First-principles data

formula	symmetry	case	method	remark	result	expt.
In2GaAl3Sb6	P31m, no. 157	-	WC	doubtful: it includes the strain energy of another functional's geometry	heat of formation -0.1 eV atom⁻¹	-
Cd2OSe	Pnma, no. 62	-	r2SCAN	-	heat of formation -0.9 eV atom⁻¹	-
trirutile zinc tantalate	-	[001] axis strained uniaxially by -1.5%	PBEsol	-	calculated E_g^dir 2.983 eV	unstrained ZnTa2O6 (Pbcn): band gap = 4.36 eV
CsInBr3	Imm2, no. 44	-4.5% (001) biaxial strain	SG4	-	calculated energy band gap 2.6 eV	-
CaAgZn2Al	Imm2, no. 44	-	HSE06	-	density of states within about 0.2 eV of the Fermi energy 0.425 states/eV per atom	-
L12 Fe3Ge	-	+0.8% (001) biaxial strain	BLYP	-	magnetic moment 1.6 μB per atom	unstrained Fe3Ge (cubic, Pm-3m): saturation moment per atom = 1.65 μB
FrCsAt2	P4/mmm, no. 123	+1.6% (001) biaxial strain	optB86b-vdW	-	calculated E_g^dir 2.652 eV	-
ordered MnAs2.5P1.5	P1, no. 1	-	r2SCAN+rVV10	-	conduction-band effective mass 0.95 m_0	-
NaScGeO4	I-4, no. 82	-	r2SCAN	-	static k value 6	-
CdPb3S3Se	Pmmm, no. 47	-	mBEEF	doubtful: the gap is so narrow that the bands may be inverted	hole effective mass (harmonic mean over directions) 0.120 m_0	-
Cu2ZnSiSSe3	Cm, no. 8	-	PBEsol	-	bulk elastic modulus 78 GPa	-
V2CrS6	P-31m	-	HSE06	doubtful: it includes the strain energy of another functional's geometry	mixing energy relative to VS2 and CrS2 in the P-3m1 structure 8.770 meV per atom	-
CuAu-ordered copper indium diselenide	-	-	r2SCAN	-	unit-cell edge length a 4.124 angstrom; lattice parameter c 5.780 angstrom; density ρ 5.680 g/cm³; average nearest-neighbor distance ⟨d_NN⟩ 2.473 angstrom	CuInSe2 (chalcopyrite, I-42d): density = 5.65 g/cm³
ZnMnP	P4/nmm, no. 129	-	SOGGA	-	magnetic moment 0.2 μB per atom	-
SrCdZn2Sn	Imm2, no. 44	-	HSE06	-	density of states within about 0.2 eV of the Fermi energy 0.313 states/eV per atom	-
Sn2S2SeTe	P3m1, no. 156	[1-100] axis strained uniaxially by -1%	MS0	-	density of states within about 0.2 eV of the Fermi energy 0.193 states/eV per atom	-
ordered Ge0.375Si0.625	I-42m, no. 121	-	r2SCAN	-	heat of formation 0.0 eV atom⁻¹	-
Be2Ti	P6/mmm	-	HSE06	-	heat of formation -0.2 eV atom⁻¹	-
InGaPSb	R3m, no. 160	with the lattice vectors of InAlPSb	r2SCAN	-	average nearest-neighbor distance ⟨d_NN⟩ 2.579 angstrom; ⟨d⟩ from the Ga site to its 4 NNs 2.601 angstrom	-
Cs3KAu2P2	Pm, no. 6	-	MS1	-	calculated energy band gap 1.1 eV	-
CsRbAg2Te2	P-3m1, no. 164	with the lattice vectors of CsKAg2Te2	PBEsol	doubtful	average electronic part of the relative permittivity 9.448; direction-averaged n(0) 3.074	-
Pb3CdS2Se2	R3m	-	SevenNet-0 (machine-learned potential)	-	heat of formation -0.5 eV atom⁻¹	-
Ti3Mn2Fe	P4/mmm, no. 123	+3% biaxial strain in (001), no Poisson relaxation	r2SCAN	doubtful; without LO-TO splitting	ω_max(Γ) 255 cm-1	-
Al4NP2As	P-4m2, no. 115	-	LAK	-	volume 18 Å³ per atom	-
YGaF6	Fm-3m, no. 225	+1% (001) biaxial strain	PET-MAD-S 1.6+D3(BJ) (machine-learned potential)	-	strain-induced change in total energy 2.561 meV per atom; average in-plane stress (σ_xx + σ_yy)/2 (tensile > 0) 2.421 GPa	-
LiVTe2	P6_3/mmc, no. 194	-	LAK	-	heat of formation -0.5 eV atom⁻¹	-
TiNbO4	Cmmm, no. 65	-	mBEEF	-	heat of formation -3.0 eV atom⁻¹	-
Mn2NiAl3	P4/mmm, no. 123	-	HSE06	doubtful	lowest zone-centre optic mode frequency (negative when imaginary) 117.1 cm-1	-
LuGe2NbO8	I-4	-	PBEsol	-	calculated energy band gap 2.9 eV	-
Pd2Al	C2/m, no. 12	-	r2SCAN	-	lowest zone-centre optic mode frequency (negative when imaginary) 86.28 cm-1	-
LaYV2O8	I-4	-3% biaxial strain in the (100) plane, other dimensions held	r2SCAN	-	static k value 16	-
antiperovskite Mn3HgN	Pm-3m, no. 221	-	MS2	not the ground state	magnetic moment 2.1 μB per atom	-